Simulation summary

1. the gas-phase ligand exchange ScCp3 + AlCl3 → ScCp2Cl + AlCpCl2: collision theory for hard spheres 5 Å across (remark: not checked against measurements; no saddle was found, and the real rate may be far lower) log10 of an upper bound on the high-pressure-limit rate coefficient in cm³ molecule⁻¹ s⁻¹ at 100 °C -9.6, log10 of an upper bound on the high-pressure-limit rate coefficient in cm³ molecule⁻¹ s⁻¹ at 200 °C -9.6, log10 of an upper bound on the high-pressure-limit rate coefficient in cm³ molecule⁻¹ s⁻¹ at 300 °C -9.5, log10 of an upper bound on the high-pressure-limit rate coefficient in cm³ molecule⁻¹ s⁻¹ at 400 °C -9.5